Computed values

amorphous La43Al37Hf20 oxide / r2SCAN+rVV10 (remark: a learned potential made the glass; this method failed its lab check; its conductivities tend to be low) / Allen–Feldman thermal conductivity κ<sub>AF</sub> at room temperature: 0.746 W/m-K / 300 K thermal diffusivity: 0.337 mm²/s